First-principles data

When an H atom (of a hydroxyl; nearest O at 0.968 and 2.50 Å; its O has Zn at 2.03 Å (which has 4 O), Zn at 2.12 Å (5 O), In at 2.37 Å (5 O)) at interstitial H (charge -1; as a hydroxyl; nearest metals Zn at 2.5 Å, Zn at 2.6 Å, In at 2.8 Å, Ga at 2.9 Å and Zn at 3.1 Å) in a-InGaZnO₄ at a low density of 5.24 g/cm³ is calculated with LAK on r2SCAN geometries (remark: such values missed their lab check, which had only other elements; a learned potential made the glass; the structure isn't a minimum in HSE06; metals trap two of the electrons, and in HSE06 such forms are almost never as stable as charge +1), the C_Q(²H) is 0.299 MHz and the ηQ is 0.05.
We ran ωB97X-D3(BJ) on the transition state for the gas-phase ligand-exchange reaction In(CH₃)₃ + BBr₃ → In(CH₃)₂Br + BBr₂CH₃ (reaction path with 2S+1 = 1) and found that its breaking indium–carbon bond distance is 2.23 Å, its Mayer bond order of the breaking In–C bond is 0.79, its breaking boron–bromine bond distance is 1.97 Å, its Mayer bond order of the breaking B–Br bond is 1.13, its incipient In–Br bond distance is 2.83 Å and its Mayer's bond order for the nascent indium-bromine bond is 0.24.
We ran r2SCAN+rVV10 on the band of the C-H stretch of CH2 bonded to two C (the higher in wavenumber of 2 such; one mode per cell) at the reacting site after the step Ru(chd)(CO)3 → Ru(chd)(CO)2* + CO (chd = 1,3-cyclohexadiene) on (101) surface of α-cristobalite SiO₂ with 4.9 Q³ silanols/nm² (simulation cell of 1.6 nm²) (remark: such values missed their lab check in r2SCAN+rVV10; the product may have lower forms) and found that its harmonic vibrational wavenumber ν̃ is 3047 cm^-1, its anharmonic wavenumber ν̃_anh (Morse approximation) is 2912 cm^-1 and its harmonic frequency of the deuterated isotopologue (D replacing H) is 2255 cm^-1.
When zirconium oxide (P4₂/nmc, no. 137) (tetragonal polymorph, stretched along [110] under uniaxial stress) is calculated with r2SCAN (remark: past the first instability in r2SCAN), the Zr-O bond length (most elongated bond of this type) under a tensile strain of 20% is 2.677 Å, the Zr-O bond length (most elongated bond of this type) under a tensile strain of 22.5% is 2.721 Å, the Zr-O bond length (most elongated bond of this type) under a tensile strain of 25% is 2.773 Å, the Zr-O bond length (most elongated bond of this type) under a tensile strain of 27.5% is 2.822 Å, the Zr-O bond length (most elongated bond of this type) under a tensile strain of 30% is 2.877 Å and the Zr-O bond length (most elongated bond of this type) under a tensile strain of 32.5% is 2.929 Å.
We ran r2SCAN+rVV10 on the band of the Si-N stretch of NH2 bonded to Si (mixed with the motion of the slab's own bonds; 2 modes per cell) at the reacting site after the step N-H* + Ru(EtCp)(dmpd) → N-Ru(EtCp)* + Hdmpd (dmpd = 2,4-dimethylpentadienyl) on β-Si₃N₄(0001) surface terminated with 6.0 NH₂ and 6.0 NH per nm² (simulation cell of 1.5 nm²) (remark: not checked against measurements; the product may have lower forms) and found that its IR intensity per cell with the field normal to the surface is 15 km/mol.
We ran r2SCAN on HSE06 geometries on Mn on Si's site in 3C-SiC (F-43m) (3C polytype, charge 0, spin 3/2, about Cs symmetry, nucleus: Si with 4 C at 1.88 to 1.89 Å, 3.08 Å from the atom with the most spin, mean of 2 alike) and found that its spin-up minus spin-down electron count in the atom's Voronoi cell is 0.010 electrons.
We ran r2SCAN on an O atom (bonded to 2 In and 2 Zn; 3.55 Å from the defect) at an O vacancy (charge 0; the missing O was bonded to 3 In; nearest metals In at 1.7 Å, In at 2.1 Å, In at 3.4 Å, In at 3.6 Å and In at 3.8 Å) in amorphous In-Zn-O with In:Zn = 2:1 (remark: such values missed their lab check; a learned potential made the glass; it may ionize in a larger cell; the sign means little, as η is near 1) and found that its electric quadrupole coupling constant C_Q of the O-17 nucleus is 3.40 MHz and its ηQ is 0.98.
We ran HSE06 on r2SCAN geometries on a Ga atom (bonded to 4 O; 3.72 Å from the defect) at an O vacancy (charge 0; the missing O was bonded to 2 In and 1 Ga; nearest metals Ga at 1.4 Å, In at 2.1 Å, In at 2.5 Å, Ga at 2.9 Å and Ga at 3.3 Å) in amorphous In-Ga-O with In:Ga = 1:2 (remark: such values missed their lab check; a learned potential made the glass) and found that its ⁷¹Ga C_Q is 10.4 MHz.